Calculated properties

crystal, space group, system, functional, energy relative to the unstrained cell [meV/atom], "mean in-plane stress, positive in tension [GPa]"
WS2, P63/mmc, -1% biaxial strain in the (0001) plane, LDA, 3.649, -3.292